DFT results

Task: estimate the mTASK result for TlPbI3 [R-3].
Answer: average electron effective mass 0.67 m₀

Q: What does r2SCAN give for SrCaAlTaO6 [F-43m]?
A: The average electron effective mass is 0.82 m₀.

Q: What does OFR2 give for LaCu2InO4 [P-3m1]?
A: The average electron effective mass is 0.44 m₀.

Q: What does r²SCAN+D3(BJ)-ATM give for MgCd2Zn3Te6 [Cm]?
A: The average electron effective mass is 0.12 m₀.

Q: What does TM give for Sr2SiF8 [C2/m]?
A: The average electron effective mass is 0.56 m₀.

Q: What does LDA give for Cs5CuSbAs [R3m]?
A: The average electron effective mass is 0.21 m₀.

Q: What does PBEsol give for PbZnSe2 [Cm]?
A: The average electron effective mass is 0.69 m₀.

Q: What does TPSS give for FrRbAg2Te2 [P-3m1]?
A: The average electron effective mass is 0.08 m₀.

Task: estimate the r²SCAN+D3(BJ)-ATM result for Mg4S5O3 [R3] (remark: doubtful).
Answer: average electron effective mass 1.79 m₀

Task: estimate the PBEsol result for Ba3TiSe5 [I4/mcm].
Answer: average electron effective mass 1.84 m₀

Task: estimate the HISS result for Pb2Sn2Se3Te [Cm] (remark: doubtful).
Answer: average electron effective mass 0.15 m₀

Task: estimate the PBEsol result for Sc2Ga2AlN5 [R3m].
Answer: average electron effective mass 0.24 m₀

Task: estimate the SOGGA11 result for YSc2Al2N5 [I4/mmm] (remark: doubtful: the gap is so narrow that the bands may be inverted).
Answer: average electron effective mass 0.27 m₀

Task: estimate the rVV10 result for Al2SnI6 [R3].
Answer: average electron effective mass 1.32 m₀

Q: What does r2SCAN give for Cu2GaAlSe2S2 [P1]?
A: The average electron effective mass is 0.17 m₀.

Q: What does PBEsol+U give for Pb2MnTeO6 [Fm-3m] (remark: not the ground state)?
A: The average electron effective mass is 0.42 m₀.